{"compound": "bare a-InGaZnO4 surface", "system": "surface Zn atom (bonded to 3 O, and to Cl of the adsorbate; 1.6 Å below the adsorbate-free surface's top heavy atom) beside intact adsorbed TiCl4, coverage 0.86 per nm²", "method": "r2SCAN on r2SCAN+rVV10 geometries", "remark": "one small patch, and a learned potential made the glass", "Bader charge of Zn (ground state) [e]": 1.25, "Bader charge of Zn (with the core hole, counting its charge) [e]": 1.83}